Computed values

Task: estimate the revPBE+D3(BJ) result for MgSiO3 (C2/m).
Answer: hole mass (harmonic mean over directions) 2.686 m_e

Q: What does PBE+D3(BJ) give for MoAsBr (R3m) (at 2 GPa)?
A: The lattice constant a is 3.237 Å, the lattice constant c is 18.94 Å, the density is 7.267 g/cm³, the mean distance to the nearest neighbour is 2.555 Å, the shortest distance from Br to its first shell of neighbours is 2.581 Å and the longest distance from Br to its first shell of neighbours is 2.581 Å.